r2SCAN molecular dynamics run on initially bare Ru(0001), then modified (added O: 1.3 per nm²), recoil ejection of Ru from the surface, kick along the outward normal to the Ru atom, which has 9 Ru-Ru and 1 Ru-O bonds to the surface and lies 1.09 Å below the highest atom, 0.76 nm² cell at 0 K, one trajectory after a recoil of 9.393 eV finished: local magnetic moment in the atomic spheres of the Ru at 13.97 fs = 0.00 μB, local magnetic moment in the atomic spheres of the Ru at 25.96 fs = 2.12 μB, local magnetic moment in the atomic spheres of the Ru at 41.66 fs = 2.73 μB, local magnetic moment in the atomic spheres of the Ru at 59.2 fs = 2.93 μB, local magnetic moment in the atomic spheres of the Ru at 77.2 fs = 3.01 μB, local magnetic moment in the atomic spheres of the Ru at 101.2 fs = 3.04 μB